DFT results

Crystal  Space group  System  Method  Remark  Result
wurtzite AlN  P63mc  Ca on Al's site, net spin 2 μB at charge +1 and 1 μB at charge 0  DFT-r2SCAN  such energies were too low in their lab check  vertical emission energy if radiative (electron capture at charge +1) 4.46 eV; vertical photoionization energy (hole release from charge +1) 0.44 eV
monoclinic ZrO2  P21/c  Re_Zr, spin magnetic moments of 3 and 2 μB in charge states 0 and -1, respectively  DFT-r2SCAN  the host also self-traps holes; such energies were too low in their lab check  vertical emission energy if radiative (hole capture at charge -1) 3.20 eV
beta-Si3N4  -  Si_N-V_N pair, at N sites with 3 Si neighbors (average 1.74 Å) and 3 Si neighbors (average 1.74 Å), spin moment 1 μB in the -1 charge state and 0 μB in the -2 charge state  HISS  one charge is never the lowest (negative U); such values missed their lab check  vertical emission energy if radiative (electron capture at charge -1) 1.59 eV; vertical photoionization energy (electron release from charge -2) 3.23 eV; vertical emission energy if radiative (hole capture at charge -2) 3.40 eV; vertical photoionization energy (hole release from charge -1) 5.04 eV
InGaZnO4  P2/m  vanadium-on-gallium substitution, cation-ordered cell, M = 0 μB at charge +2, M = 1 μB at charge +1  DFT-HSE06  such energies were too low in their lab check  vertical emission energy if radiative (electron capture at charge +2) 0.27 eV; vertical photoionization energy (electron release from charge +1) 2.60 eV; vertical emission energy if radiative (hole capture at charge +1) 0.42 eV; vertical photoionization energy (hole release from charge +2) 2.75 eV
monoclinic HfO2  -  P_O, O sublattice position coordinated by 3 Hf atoms, mean separation 2.08 Å, total spin magnetization 1 μB (charge state +6), 0 μB (charge state +5), metastable state of the +5 defect  HISS  it has rearranged away from the named sites; one charge is never the lowest (negative U); an unsure charge correction; such values missed their lab check  vertical emission energy if radiative (electron capture at charge +6) 2.24 eV
Si  -  Ge_i, total magnetization (μB): 1 for q = +1, 0 for q = 0, metastable minimum for q = +1  DD-r2SCAN  one charge is never the lowest (negative U); such values missed their lab check  vertical emission energy if radiative (electron capture at charge +1) 0.49 eV; vertical photoionization energy (electron release from charge 0) 1.08 eV; vertical emission energy if radiative (hole capture at charge 0) 0.07 eV; vertical photoionization energy (hole release from charge +1) 0.66 eV
GaN  -  V_Ga-V_N pair, spin magnetic moments of 1 and 2 μB in charge states +3 and +2, respectively  DFT-HSE06  the spin is unsure; may be a broken-symmetry spin state; such energies were too low in their lab check  vertical emission energy if radiative (electron capture at charge +3) 2.64 eV; vertical photoionization energy (hole release from charge +3) 0.58 eV
4H-SiC  -  Hg_Si, at the h site of Si, total magnetic moment 1 μ_B for q = -1 and 0 μ_B for q = -2  DD-r2SCAN  such values missed their lab check  vertical emission energy if radiative (electron capture at charge -1) 1.46 eV; vertical photoionization energy (electron release from charge -2) 2.07 eV; vertical emission energy if radiative (hole capture at charge -2) 1.43 eV; vertical photoionization energy (hole release from charge -1) 2.04 eV
zinc-blende SiGe  F-43m  V_Ge, ordered compound, not a random alloy, M_tot(q = 0) = 0 μB, M_tot(q = -1) = 1 μB  DFT-r2SCAN  the same atoms are lower as another defect; the spin is unsure; such energies were too low in their lab check  vertical emission energy if radiative (electron capture at charge 0) 0.34 eV; vertical photoionization energy (electron release from charge -1) 0.52 eV; vertical emission energy if radiative (hole capture at charge -1) 0.25 eV; vertical photoionization energy (hole release from charge 0) 0.43 eV
CuAu-type InGaAs2  -  Ir_Ga, spin magnetic moments of 1 and 2 μB in charge states +1 and 0, respectively  DFT-HSE06  the spin is unsure; such energies were too low in their lab check  vertical emission energy if radiative (electron capture at charge +1) 0.08 eV; vertical photoionization energy (electron release from charge 0) 0.38 eV; vertical emission energy if radiative (hole capture at charge 0) 0.25 eV; vertical photoionization energy (hole release from charge +1) 0.55 eV
Si2N2O  Cmc21  H_i, spin magnetic moments of 1 and 0 μB in charge states 0 and -1, respectively  DFT-HSE06  one charge is never the lowest (negative U); such energies were too low in their lab check  vertical emission energy if radiative (electron capture at charge 0) 0.94 eV; vertical photoionization energy (electron release from charge -1) 5.69 eV; vertical emission energy if radiative (hole capture at charge -1) 0.91 eV; vertical photoionization energy (hole release from charge 0) 5.66 eV
α-quartz SiO2  -  P_O, total magnetization (μB): 1 for q = +4, 0 for q = +3, metastable minimum for q = +4  DD-r2SCAN  it has rearranged away from the named sites; one charge is never the lowest (negative U); an unsure charge correction; such values missed their lab check  vertical emission energy if radiative (electron capture at charge +4) 5.39 eV; vertical photoionization energy (hole release from charge +4) 5.19 eV
HfSiO4  I41/amd  V_Si, spin magnetic moments of 3 and 2 μB in charge states +1 and 0, respectively  DFT-HSE06  the same atoms are lower as another defect; the spin is unsure; such energies were too low in their lab check  vertical emission energy if radiative (electron capture at charge +1) 4.25 eV; vertical photoionization energy (electron release from charge 0) 7.06 eV; vertical emission energy if radiative (hole capture at charge 0) 0.19 eV; vertical photoionization energy (hole release from charge +1) 2.99 eV
β-Ga2O3  C2/m  N_O, O sublattice position coordinated by 3 Ga atoms, mean separation 1.91 Å, total spin magnetization 1 μB (charge state +2), 0 μB (charge state +1), metastable state of the +1 defect  DFT-r2SCAN  such energies were too low in their lab check  vertical emission energy if radiative (electron capture at charge +2) 0.28 eV
hexagonal La2O3  -  V_La, total magnetization (μB): 1 for q = 0, 0 for q = -1, metastable minimum for q = 0  HISS  the same atoms are lower as another defect; the host also self-traps holes; such values missed their lab check  vertical emission energy if radiative (hole capture at charge -1) 0.08 eV; vertical photoionization energy (hole release from charge 0) 2.55 eV
corundum (Al2O3)  -  V_Al, total magnetization (μB): 2 for q = -1, 1 for q = -2, metastable minimum for q = -1  DFT-r2SCAN  less sure for a partly filled level; such energies were too low in their lab check  vertical emission energy if radiative (electron capture at charge -1) 5.58 eV; vertical photoionization energy (electron release from charge -2) 6.72 eV; vertical emission energy if radiative (hole capture at charge -2) 0.43 eV; vertical photoionization energy (hole release from charge -1) 1.57 eV